DFT results

According to DFT (PBEsol), neutral Si on the Al site in monoclinic Al2Si2O7 (space group P21/c, monoclinic) (44-atom cell) has a net spin magnetization integrated over the cell of 1 μ_B and a maximum site-projected spin moment of 0.182 μ_B.
At the DFT (PBEsol) level, the (1 1 0) surface plane of tetragonal Rb4HfTe4 (space group I-42m, tetragonal) (20.9 Å film) shows a computed Eg (direct) of 2.244 eV.